Simulation summary

hybrid DFT (HSE06) gives GdBiV2O8 in I-4m2, #119 a formation enthalpy of -2.5 eV per atom. phonons alone in r2SCAN, at 300 K predicts that Sc3AsSe2 in Immm, #71 has an electron mean free path λ at 300 K (r2SCAN, with any SOC correction) of 5.8 nm and an intrinsic (phonon-limited) resistivity ρe-ph at T = 300 K (r²SCAN plus SOC correction, if any) of 24.89 micro-ohm cm. r2SCAN+rVV10 gives Ba12Ga3O4 in Im-3, #204 a volumetric mass density of 5.03 g/cm^3, an energy above the convex hull of competing phases of 23 meV/atom, a crystal binding energy relative to isolated atoms of 3.83 eV per atom and a N(EF) of 0.44 per eV per atom. r2SCAN+rVV10, from the optical spectrum predicts that SrLa3Te4 in Cmmm has a ħω_p (Drude) of 3.87 eV.